## diffusion of the pair of substitutional Mg and a vacancy on Si sites along the coincidence interface of tetragonal MoSi2(110) with Ti-terminated TiN(111), matched at 4:9 surface cells, rotated by 0.1°, TiN strained by 0.9% and 0.6%
RPBE results
remark: the same calculation in r2SCAN missed its lab check; an idealized interface
migration barrier (along [-111]): 1.95 eV
migration barrier (in the plane, perpendicular to [-111]): 1.95 eV
migration barrier in the easiest direction minus the bulk's: 1.17 eV

## cod adsorbed on Al/Cu-terminated η2-CuAl(001) (axes b < c < a), cod: 1,5-cyclooctadiene
rev-vdW-DF2 results
remark: this method missed its lab check
adsorption energy (negative if bound): -1.38 eV
formation energy (against CH4(g) and H2(g)): 6.81 eV

## B2H6 adsorbed on chlorinated rutile TiO2(110), with 2.6 terminal Cl and 2.6 bridging Cl per nm², coverage 0.87 per nm², intact
HSE06-D3//r2SCAN+rVV10 results
remark: not checked against measurements; depends on the slab's thickness; at best metastable, as a reacted form is lower in r2SCAN+rVV10
adsorption energy (negative if bound): -0.73 eV

## AlN, defect pair of a substitutional Ca impurity at the Al site and a substitutional Sc impurity at the Al site, charge +1, spin 1, about Cs symmetry, nucleus: N with 3 Al at 1.90 to 1.94 Å and 1 Ca at 2.22 Å, with the most spin, mean of 2 alike
r2SCAN on HSE06 geometries results
remark: in a test radical the isotropic part was over 25% off the all-electron value
isotropic ¹⁴N hyperfine coupling a: 21.1 MHz
axial ¹⁴N hyperfine coupling b (A∥ = a + 2b): 16.8 MHz

## SiO2/4H-SiC(1-100) stack, Si atom (bonded to 3 O at 1.59 to 1.91 Å and 1 C at 1.87 Å; 2.7 Å from the defect's centre; 0.7 Å into the amorphous SiO2 from the interface) at an O vacancy (charge +2; 0.3 Å into the amorphous SiO2 from the interface) in a stack
r2SCAN ΔSCF on HSE06 geometries results
remark: atoms' shifts narrowly missed their lab check; one small model of the interface; the frozen core made Si's shifts 12% too large in test molecules; includes this model's interface dipole
core-level Si 2p binding-energy shift (relative to the mean line inside the 4H-SiC without the defect): 3.47 eV

## Mo/o-Hf0.5Zr0.5O2/Mo stack in short circuit ((001)-oriented Pca2_1 film, (110)-oriented metal), 8 cation planes thick, ordered alloy, bcc Mo strained to fit the film, abrupt single-domain model, polarization counted from cubic fluorite, with 1/6 O removed for each outermost cation at its top interface, polarized toward the top interface
r2SCAN+rVV10 results
remark: not checked against measurements
shift of the top interface's electron barrier from the stoichiometric interface's: 0.13 eV

## Zn substituting for Al near the a-Al2O3/a-In3GaZn2O8 interface, 5.2 Å from interface 1 in a-Al2O3, coordinated by 5 O
r2SCAN results
remark: one site in one model; the glass itself may hold the carrier; the same calculation in HSE06 missed its lab check
transition level above valence band of amorphous In3GaZn2O8 (0/-1): 0.21 eV

## tetragonal (P42/nmc) ZrO2 with Ho on 12.5% of the cation sites and compensating vacancies on 3.12% of the O sites, stress-free, one quasi-random Zr28Ho4O62 cell
PBEsol results
remark: not checked against measurements
mean optical permittivity: 5.42

## clean GaN(10-10), ordered monolayer of the phosphonic acid C8H19O3P (R-PO(OH)2 → RPO3H* + H*, R = octyl, H* on a surface anion), 2.43 molecules/nm², 2 per cell
BEEF-vdW on rev-vdW-DF2 geometries results
remark: not checked against measurements; protons moved, so the layer isn't quite the equation's product
reaction energy per molecule (from the uncoated surface and the gas, negative if favourable): -5.26 eV

## individual Co atom on the (100) surface of Ag
PBEsol results
remark: the same calculation in r2SCAN+rVV10 missed its lab check on barriers
hopping diffusion barrier in the easiest direction: 0.829 eV
barrier for exchange with a surface atom: 0.488 eV

## the reaction cyclo[C(CH3)(SiCl2)CHCHCHCH]* → (MeCp)* + SiCl2* on Sc/Si-terminated ScSi(010) (axes c < a < b)
r2SCAN+rVV10//rev-vdW-DF2 results
remark: not checked against measurements
reaction energy (each species adsorbed separately): -1.61 eV

## zinc-blende GeSi (F-43m), Fe on Si's site, ordered model, charge -2, 4 unpaired electrons
PBEsol results
remark: its small supercell probably lowers the symmetry; sensitive to a small gap between the defect's levels
stretching force constant between Fe and Ge (the 4 nearest Ge): 7.7 eV/Å²

## bare Rh(111), N atom (in NH2; bonded to 2 H, and to 2 Rh of the surface) of the adsorbed product of the step NH3 → NH2* + H* (NH3 dissociates at a bond to H), coverage 1.01 per nm²
RPBE ΔSCF on r2SCAN+rVV10 geometries results
remark: not checked against measurements; the product may have lower forms
core-level N 1s binding-energy shift (relative to N bonded to 3 H in gaseous NH3, after adding the adsorbate-free surface's work function): -2.43 eV

## a-In–Ga–Zn–O with cation ratio In:Ga:Zn = 1:1:4, Zn atom (bonded to 4 O; 2.53 Å from the defect) at interstitial H (charge -1; as a hydroxyl; nearest metals Zn at 2.5 Å, Zn at 2.7 Å, Zn at 2.8 Å, Zn at 2.8 Å and Ga at 3.0 Å)
HSE06 on r2SCAN geometries results
remark: such values missed their lab check; a learned potential made the glass; metals trap two of the electrons, and in HSE06 such forms are almost never as stable as charge +1
quadrupole coupling C_Q of ⁶⁷Zn: 47.9 MHz

## gaseous GeCl3(NSi2H6), name: trichloro(disilylamino)germane
binary-encounter-Bethe (BEB) theory on Hartree-Fock orbitals with an ωB97M-V threshold results
remark: this method missed its lab check
peak total electron-impact ionization cross section: 20.7 Å²

## bare Co(0001) slab, C atom (bonded to H and 2 C, and to Co of the surface; one of 4 alike) of intact adsorbed CoCp2, surface coverage 1.19 nm⁻²
RPBE ΔSCF on r2SCAN+rVV10 geometries results
remark: not checked against measurements; partly dissociated, with a bond stretched by over 18%; at best metastable, as a reacted form is lower
core-level C 1s binding-energy shift (relative to C bonded to 4 H in gaseous CH4, after adding the adsorbate-free surface's work function): -2.25 eV